RuSbAs(100) surface [Pmn2$_{1}$], terminated by half a plane of RuSbAs over RuSbAs; DFT-r2SCAN; work function: 4.6 eV
CdInPSe [R3m], Se diffusing interstitially, path: the easiest; r²SCAN+rVV10 on a learned potential's paths; activation barrier for hopping: 0.71 eV
Ca-Cu-Zn compound Ca$_{2}$Cu$_{2}$Zn$_{15}$ [R$\bar{3}$m], neutral vacancy on the Cu sublattice, at the Cu-rich extreme; DFT-r2SCAN; energy of formation with atoms fixed at their unrelaxed positions: 0.69 eV; ΔM$_{tot}$: 0.0 μB
AgAuTe4 [P2/c], (010) surface, ending in Ag over 2 Te; r²SCAN+rVV10; directionally averaged tensile surface stress: 0.0 N/m
yttrium aluminum nitride YAl$_{7}$N$_{8}$ [Cm], substitutional Si impurity at the Al site, Wyckoff position 4b at (0.25, 0.26, 0.51), most favourable chemical potential limit for the defect; r²SCAN with HSE06 band edges (remark: further charges may be stable); formation energy at the VBM for charge state +1: -2.70 eV; formation energy at the VBM for charge state -1: 6.73 eV; formation energy at the VBM for charge state -2: 11.65 eV
rutile TaO$_{2}$(100) surface, terminated by O over Ta; DFT-r2SCAN; work function: 4.4 eV
Mg$_{3}$TeSe$_{2}$ [Cc], substitutional F impurity at the Se site, 4a site, fractional coordinates 0.39, 0.25, 0.63, growth limit where the defect forms most readily; r²SCAN+rVV10 with HSE06 band edges; formation energy at the VBM for charge state +1: -0.47 eV; formation energy at the VBM for charge state 0: 1.97 eV; formation energy at the VBM for charge state -1: 4.56 eV; formation energy at the VBM for charge state -2: 8.31 eV
Ca4Al2Si2O11 [C2], Ca vacancy, site 2a at 0 0 0; r²SCAN with HSE06 band edges (remark: further charges may be stable); zero-phonon transition energy for electron capture by the q = -1 defect: 4.77 eV; Franck-Condon shift d$_{FC}$ for capture of an electron by a center of charge -1: 1.25 eV; mean phonon energy ħω for electron capture at q = -1: 69 meV; lower limit of the Huang-Rhys parameter for electron capture at q = -1: 18.2; classical NMP barrier (e⁻ capture, initial charge state -1): 2.48 eV; emission peak energy for radiative electron capture in charge state -1: 3.52 eV
Ni-Bi compound NiBi$_{2}$ [P$\bar{3}$m1]; r²SCAN+rVV10; area-normalized exfoliation energy: 46.5 meV/Å^2; exfoliation energy E$_{exf}$: 211 meV per atom; monolayer density of states at the Fermi level: 0.76 per eV per atom; work function W of the 2D sheet: 4.04 eV; layer thickness between outermost atomic planes: 2.44 Å
tetragonal SrTiO$_{3}$ [I4/mcm], C diffusing interstitially, q=+4; DFT-r2SCAN; 3D migration energy barrier E$_{m}$: 2.12 eV
wurtz-stannite Ag$_{2}$CdGeS$_{4}$, substitutional Li impurity at the Cd site, at the allowed chemical potentials that minimize its formation energy; r²SCAN with HSE06 band edges; energy of defect formation with the Fermi level at the gap centre: -0.01 eV
CuTiPSe5 [P-1], Nb on Ti's site, site 2i at 0.23 0.5 0.5, in the growth that favours it most; r²SCAN+rVV10 with HSE06 band edges; energy of defect formation with the Fermi level at the gap centre: 0.19 eV
double perovskite Ba$_{2}$InTaO$_{6}$, neutral vacancy on the O sublattice, at the O-rich extreme; DFT-r2SCAN; energy of formation with atoms fixed at their unrelaxed positions: 6.18 eV; ΔM$_{tot}$: 0.0 μB
cubic quadruple perovskite SrMn$_{7}$O$_{12}$(100) surface, terminated by O (out of 4 O) over SrMn$_{3}$O$_{4}$, 4 O and 4 Mn; DFT-r2SCAN; work function: 4.5 eV
Cu$_{2}$HgSiTeS$_{3}$(010) surface [Cm], terminated by CuS over HgSiTeS, from the bulk band edges; DFT-r2SCAN; ionisation energy: 5.4 eV
lanthanum arsenide La$_{4}$As$_{3}$ [I$\bar{4}$3d], (110) facet, terminated by half a plane of As over LaAs; r²SCAN+rVV10; work function: 3.1 eV